{"compound": "orthorhombic SrAu₁₀In₂", "space_group": "Fmmm", "method": "DFT (r2SCAN)", "mean Bader basin volume V_Bader of Sr [Å3]": 18.2, "mean Bader basin volume V_Bader of Au [Å3]": 21.2, "mean Bader basin volume V_Bader of In [Å3]": 16.2}
{"compound": "hexagonal Ni₄AlAs₃", "space_group": "P-6m2", "method": "DFT (r2SCAN)", "orbital-resolved DOS at E_F for Ni 3d (eV⁻¹ per Ni atom)": 0.71, "orbital-resolved DOS at E_F for Al 3p (eV⁻¹ per Al atom)": 0.21, "orbital-resolved DOS at E_F for As 4s (eV⁻¹ per As atom)": 0.065, "orbital-resolved DOS at E_F for As 4p (eV⁻¹ per As atom)": 0.44}
{"compound": "YAgMo2O8", "space_group": "I-4m2", "method": "DFT (r2SCAN)", "electron density-of-states effective mass [m₀]": 1.1, "effective conduction band density of states (300 K) [per cm³]": 2.9e+19, "ΔE to next CB [eV]": 0.41, "effective mass of holes [m₀]": 2.5, "m_h* (DOS) [m₀]": 2.2, "N_v at 300 K [per cm³]": 8.3e+19}
{"compound": "tetragonal Mg₁₄FeVO₁₆", "space_group": "P4/mmm", "method": "hybrid DFT (HSE06)", "magnitude of the largest Fe magnetic moment within atomic spheres [μ_B]": 3.44, "magnitude of the largest V magnetic moment within atomic spheres [μ_B]": 2.19}
{"compound": "tetragonal C₂₀H₃₆BrCuN₄", "space_group": "I-4m2", "method": "r2SCAN+rVV10", "n(N 2p) per atom summed over filled states": 3.3, "occupied N 2p band center relative to the valence band maximum [eV]": -5.77, "n(H 1s) per atom summed over filled states": 0.6, "occupied H 1s band center relative to the valence band maximum [eV]": -5.08, "n(Cu 3d) per atom summed over filled states": 9.5, "occupied Cu 3d band center relative to the valence band maximum [eV]": -2.33}
{"compound": "trigonal LiMgMoF₆", "space_group": "P-31c", "method": "hybrid DFT (HSE06)", "calculated minimum direct band gap [eV]": 4.64}
{"compound": "ScPdZn", "space_group": "P-62m", "method": "DFT (r2SCAN)", "absorption cross section per unit volume of a small sphere in water from 400 to 700 nm [μm²/μm³]": 21, "absorption cross section per unit volume of a small sphere in water from 700 to 1350 nm [μm²/μm³]": 5.6}
{"compound": "monoclinic SbP₄O₁₂", "space_group": "C2/c", "method": "DFT (r2SCAN)", "n(Sb 5s) per atom summed over filled states": 1.3, "centre of gravity of the occupied Sb 5s states with respect to the Fermi energy [eV]": -7.93, "n(Sb 5p) per atom summed over filled states": 1.1, "centre of gravity of the occupied Sb 5p states with respect to the Fermi energy [eV]": -8.14, "n(P 3p) per atom summed over filled states": 1.0, "centre of gravity of the occupied P 3p states with respect to the Fermi energy [eV]": -7.31}